2H-WSe2 (P63/mmc), N on Se's site next to Re on W's site, 2H polytype, at the measured lattice, charge 0, Cs symmetry by HSE06 hybrid DFT -> average distance between the defect N atom and 2 neighboring W atoms 2.002 Å
hydroxylated α-Al₂O₃(0001) slab bearing 15.3 bridging OH per square nanometer of surface, band of the bend of OH bonded to two Al and Hf (the higher in wavenumber of 2 such; 2 modes per cell) at the reacting site after the step O-H* + HfBr4 → O-HfBr3* + HBr, supercell cross-section 1.4 nm² by rev-vdW-DF2 (remark: such values missed their lab check in r2SCAN+rVV10; the product may have lower forms) -> intensity-weighted average harmonic wavenumber 1099 cm-1
monoclinic HfO2 (P21/c), Ba on Hf's site next to interstitial H, net spin 1 μB at charge -2 and 0 μB at charge -3 by r2SCAN meta-GGA (remark: one charge is never the lowest (negative U); the host also self-traps holes; such values missed their lab check) -> luminescence band width at 0 K for capture of a hole by the defect with charge -3 0.43 eV
gas-phase ligand exchange ScCp2Cl + Si2H6 → ScHCp2 + SiH3SiH2Cl by r2SCAN-D4//ωB97X-D3(BJ) (remark: not checked against measurements) -> ΔH of reaction at 298 K 136.0 kJ/mol
second intermediate in the aqueous cleavage of the Si-O bond of Si(OSiH3)2(CH3)-OSiH3 (a cluster model of a low-k organosilicate) by water (helped by F⁻), 3 further explicit waters, etchant at 1 mol/L, associative path; at this point: adduct by B3LYP-D4/C-PCM -> distance between the central Si and the leaving O 1.928 Å
Cd-Se bond oxidation in an aqueous medium with Br₂ as the oxidizing agent (CdSe represented by a Cd(OH)(H₂O)₂-SeH cluster), explicit solvation by 3 extra waters, 1 molar etchant, oxidation in more than one elementary step by ωB97M-V/SMD//B3LYP-D4 (remark: this method missed its lab check; a structure keeps a stray imaginary mode; includes the metal's uptake of water; the metal may hold too few waters) -> ΔG_INT1 vs. separate reactants (bond unbroken, no new ligand other than H2O on the metal, 25 °C) -55.9 kJ/mol
gaseous Ru(PhEt)(chd), name: (1,3-cyclohexadiene)(ethylbenzene)ruthenium by binary-encounter-Bethe (BEB) theory on G0W0 levels//ωB97X-D3(BJ) (remark: not checked against measurements) -> total ionisation cross section σ_ion for 50 eV electrons 43.5 Å², total ionisation cross section σ_ion for 70 eV electrons 45.2 Å², total ionisation cross section σ_ion for 100 eV electrons 43.5 Å², total ionisation cross section σ_ion for 200 eV electrons 34.1 Å², total ionisation cross section σ_ion for 500 eV electrons 19.8 Å², total ionisation cross section σ_ion for 1000 eV electrons 12.0 Å²
Ruddlesden-Popper-type Sr₄Ti₃O₁₀ with 2 La and 2 Sc substituting for Sr and Ti, respectively, per 2 formula units, most stable configuration found, zero-stress relaxation, SG P1, axes a ≤ b as in the ideal Ruddlesden-Popper cell by GGA-PBEsol (remark: not checked against measurements; the Ruddlesden-Popper cell can't hold tilts that may lower it; the cell is polar, so this may be a frozen ferroelectric's response; includes local shifts around the defects) -> ionic polarization P_ion (nominal charges) 1.6 μC/cm²
P-4m2 GaAlAs₂ doped with 1.4×10²¹ cm⁻³ Zn (12.5% of the Ga sites), chemically ordered alloy, periodic neutral impurities, r2SCAN lattice of the undoped host, spin-orbit coupling neglected by HSE06 on r2SCAN geometries (remark: this method missed its lab check) -> calculated doping-induced band gap change between the host-like band edges 0.028 eV
(011̄2) facet of InF₃, ligand transfer F* + B(CH3)3 → CH3* + BF(CH3)2, which hands CH3 to a top In atom (originally bonded to 6 F), 1.17 nm^2 surface supercell by r2SCAN+rVV10 (remark: this method missed its lab check on barriers; a more strongly bound state lies off this path) -> overall energy barrier, desorption included (largest energy rise from any state to any later state) 0.78 eV
the reaction HCOOH* → COOH* + H* on Ru(10-15) precovered with 8.9 CO per nm², 1.35 nm² cell by rev-vdW-DF2 (remark: not checked against measurements; the layer rearranges into a higher form than its reference, and a lower one may exist; the search may have missed a lower arrangement of the layer) -> ΔE of reaction with adsorbates at infinite separation -0.07 eV
clean bixbyite In₂O₃(111), reaction In(Me2amd)* + H(Me2amd)(g) → In(Me2amd)2* + H* (on O) (Me2amd = N,N'-dimethylacetamidinate) at a top In atom (originally bonded to 5 O), 1.78 nm^2 surface supercell by r2SCAN+rVV10 (remark: not checked against measurements; a state may be metastable) -> energy of reaction for ligand uptake -0.24 eV
bare Ir(111), ordered monolayer of the carboxylic acid C7H5F9O2 (R-COOH → RCOO* + ½ H2, R = 1H,1H,2H,2H-perfluorohexyl), 2.24 molecules per nm², 1 per cell by r2SCAN+rVV10 on rev-vdW-DF2 geometries (remark: not checked against measurements; a thicker slab probably binds a little more strongly) -> grafting energy per molecule from the vapour onto the ungrafted surface (favourable when negative) -1.39 eV
AlCl₃(ads) → AlCl₂(ads) + Cl(ads) on Al-terminated Ni₂Al₃(101̄1) by RPBE//rev-vdW-DF2 -> activation energy (Ea) relative to the adsorbed reactant state 0.45 eV, saddle-point energy with respect to the gaseous reactant -1.36 eV
SrTiO₃ (amorphous), reaction Sr-O + NH3 → Sr-NH2 + H-O of one molecule with one Sr-O bond, at one 2.79 Å bond picked as typical, with the attacked Sr bonded to 8 O, and the leaving O to 3 Ti and 2 Sr at angles of 75°, 83°, 88° and 161° to the bond by r2SCAN on r2SCAN+rVV10 geometries (remark: the same calculation in r2SCAN+rVV10 missed its lab check on reaction energies; a learned potential made the glass; other bonds change too; the search is unsure in glasses with a metal; the attacked bond doesn't fully break) -> product-state energy with the free molecule plus empty glass as the zero of energy (negative = more stable) 1.53 eV
monoclinic ZrO₂, Mg_Zr–Cl_O, charge 0, spin 1/2, on the O site with 3 Zr at a mean 2.09 Å, about C1 symmetry, nucleus: Mg with 5 O at 1.95 to 2.45 Å and 1 Cl at 2.34 Å, part of the defect, 2.33 Å from the atom with the most spin by DD-PBE0 on HSE06 geometries (remark: this charge is never the stable one; the isotropic part lacks core polarization) -> isotropic hyperfine constant a(²⁵Mg) 1.28 MHz, axial component b of the ²⁵Mg hyperfine tensor (A∥ = A_iso + 2b) -0.22 MHz